Ba₂ReGeO₆ (P3̄m1, no. 164) by PBE => magnetic moment 0.28 μB per atom
GeSi₂(0 1 0) surface (Imma, no. 74), H-passivated thin film, t = 17.5 Å by PBEsol => electron affinity (EA) 3.77 eV
BaCaSb4 (Pm), neutral Sb vacancy (site 3 of 4), 24-atom cell, from the pure elements by PET-OMat-S (machine-learned potential) => defect formation energy 0.67 eV
NbMoS₄ (P6̄m2, no. 187), antimony-on-molybdenum substitution, sublattice concentration 1/4 by MACE-MPA-0 (machine-learned potential) (remark: doubtful: it includes the strain energy of another functional's geometry) => substitutional energy 4.51 eV
HfMoC (P31m, no. 157), nitrogen-on-carbon substitution (site 1 of 2), sublattice concentration 1/9 by PBEsol => substitutional energy -1.65 eV
KHg₂(1 1 0) surface (Imma, no. 74), 9.0 Å slab by MACE-MPA-0 (machine-learned potential) => surface energy σ 0.22 J m-2
InGaAl₂O₆ (P1, no. 1) by r²SCAN => cell parameter a 3.046 Å, b 5.926 Å, c-axis lattice parameter 6.334 Å, density ρ 5.155 g/cm³, mean nearest-neighbour (NN) spacing 1.854 Å, Ga–neighbour distance averaged over the 6 closest atoms 1.999 Å
GeP, neutral Ge vacancy (site 2 of 3) in a sheet, 36-atom cell by PBE (remark: doubtful: the moment doesn't fit the electron count, so bands are partly filled on this k-mesh) => net spin magnetic moment per cell 1 μ_B, maximum spin magnetic moment on a single atom 0.264 μ_B
HfO₂ (hafnium dioxide) (P4₂/nmc, no. 137), (1 0 0) surface, 5.3 Å slab by LAK => electron affinity (EA) 2.00 eV [experiment: HfO2 (phase not stated): electron affinity = 2.7 eV]
4H-Ag (P63/mmc), (0001) surface, 4.7 Å film by PET-OMat-S (machine-learned potential) => surface energy σ 0.70 J m-2 [experiment: Ag (Fm-3m): mean surface energy = 1.1 J/m² (solid-vapour, at the melting point)]
VTaC2 (P4/mmm), (110) surface, 6.5 Å film by PBEsol => work function φ 3.83 eV
B6N5P (R3), neutral P-on-B antisite (site 1 of 4), 48-atom cell by mBJ (remark: doubtful) => computed largest gap near EF 2.313 eV
Ti₂Pt₃Se₁₀ (P3̄m1, no. 164), neutral platinum-on-titanium antisite, 45-site supercell by PBE+D3(BJ) => DOS near EF (about ±0.4 eV) 0.309 states/eV per atom
AuCuIn₈(0 1 0) surface (C222, no. 21), 6.0 Å slab by PBE => surface energy σ 0.37 J m-2
Ti₂CS MAX phase by LDA => DOS near EF (about ±0.4 eV) 0.313 states/eV per atom
Cd₃Zn₂S₄Te (Cm, no. 8), manganese-on-zinc substitution (next to 1 S and 3 Te), sublattice concentration 1/6 by LDA (remark: doubtful: the moment doesn't fit the electron count, so bands are partly filled on this k-mesh) => net spin magnetic moment per cell 4.875 μ_B, maximum spin magnetic moment on a single atom 3.802 μ_B
CaGa₄O₇ (C2/c, no. 15), neutral gallium monovacancy (site 1 of 2), 24-site supercell by PBE => average outward displacement of the defect's nearest neighbors 0.135 Å, max. displacement of host atoms 0.604 Å
Hf6C5 (C2/m) by PBE => minimum distance between any two atoms 2.227 Å
HfNbTi2O8 (Cmm2) by r²SCAN (remark: doubtful) => DOS near EF (about ±0.4 eV) 0.296 states/eV per atom, near-EF spin polarization 70.11 %
K2NiF4-type Ba₂RuO₄(0 0 1) surface, 6.8 Å slab by PBE => work function φ 1.92 eV
CoPtNi2Si4 (P21/m) by MACE-MPA-0 (machine-learned potential) => GH 78.33 GPa, Hill-averaged Young's modulus 204.2 GPa, Poisson's ratio from the Hill-averaged bulk and shear moduli 0.303
YSc₂InN₄ (I4/mmm, no. 139) by PET-OMAD-S (machine-learned potential) => average volume per atom 12.4 Å3/atom
osbornite (titanium(III) nitride), (1 1 0) surface, 7.5 Å slab by PBE => mean nearest-neighbour (NN) spacing 2.028 Å, film thickness (nucleus to nucleus) 5.931 Å, minimum distance between any two atoms 1.983 Å
CsRbClI(112̄0) surface (R3m, no. 160), 5.1 Å slab by PBEsol => electron affinity (EA) 1.53 eV